When Sr$_2$PrPaBi$_4$ (space group P2/m) is calculated with r2SCAN+rVV10, the E$_{form}$ is -0.93 eV per atom.